formula; symmetry; system; functional; result; measured
VNiK2Cl6; R-3; -; r2SCAN+U; "max. atomic moment 2.55 μ_B; saturation magnetization 0.25 T; ferromagnetic stabilization energy relative to the lowest competing magnetic order 6 meV per magnetic atom"; -
LiMn6Bi6; P-62m; transition: Curie; PBE force theorem, Monte Carlo; TC (magnetic force theorem) 534 K; -
KAgHgS2; I-4m2; -; HSE; calculated minimum direct energy gap 1.22 eV; -
Mg3AcP3; P6_3/mmc; -; r²SCAN; mean atomic volume 24.6 A^3/atom; -
KAgSe; P4/nmm; -; r²SCAN; "crystallographic density Dx 4.81 g/cm3; ΔE vs. competing phases 19 meV/atom; crystal binding energy relative to isolated atoms 2.89 eV atom⁻¹"; density = 4.84 g/cm³ (PbFCl type, X-ray density, X-ray diffraction)
H3IO2; P1; -; r2SCAN+D4; "crystallographic density Dx 2.98 g/cm3; ΔE vs. competing phases 60 meV/atom"; -
beta-CuBr; P6_3mc; -; r2SCAN+rVV10; bulk elastic modulus 53 GPa; CuBr (F-43m): bulk modulus = 38.7 GPa
MoO2Cl2·H2O; Pmn21; -; r2SCAN+rVV10; "crystallographic density Dx 3.00 g/cm3; ΔE vs. competing phases -4 meV/atom; crystal binding energy relative to isolated atoms 4.18 eV atom⁻¹"; -